Computed values

Crystal  Symmetry  Theory  Result
Cr11K3S18  C2/m, #12  r2SCAN meta-GGA  density ρ 3.48 g/cm³; formation energy with respect to competing phases -3 meV atom⁻¹; cohesive energy of the solid 4.11 eV atom⁻¹
Y2ZnSi3  Imm2  r2SCAN meta-GGA  density ρ 4.74 g/cm³; formation energy with respect to competing phases -9 meV atom⁻¹; cohesive energy of the solid 4.67 eV atom⁻¹; DOS(E_F) 0.18 per eV per atom
CdSb2Sn  I-42d, #122  r2SCAN meta-GGA  density ρ 5.63 g/cm³; formation energy with respect to competing phases -27 meV atom⁻¹; cohesive energy of the solid 2.45 eV atom⁻¹; DOS(E_F) 0.00 per eV per atom
CaN2Zr  R-3m, #166  r2SCAN meta-GGA  density ρ 4.98 g/cm³; formation energy with respect to competing phases -158 meV atom⁻¹; cohesive energy of the solid 6.10 eV atom⁻¹
CoLaSb3  Pbcm, #57  r2SCAN meta-GGA  density ρ 7.56 g/cm³; formation energy with respect to competing phases 59 meV atom⁻¹; cohesive energy of the solid 3.89 eV atom⁻¹; DOS(E_F) 0.40 per eV per atom
CdSeTeZn  R3m, #160  r2SCAN+rVV10  density ρ 5.65 g/cm³; formation energy with respect to competing phases 32 meV atom⁻¹; cohesive energy of the solid 2.70 eV atom⁻¹
SSb2Se2  R-3m, #166  r2SCAN+rVV10  density ρ 5.50 g/cm³; formation energy with respect to competing phases 24 meV atom⁻¹; cohesive energy of the solid 3.09 eV atom⁻¹
CdInSbTe  R3m  r2SCAN+rVV10  density ρ 5.70 g/cm³; formation energy with respect to competing phases 17 meV atom⁻¹; cohesive energy of the solid 2.66 eV atom⁻¹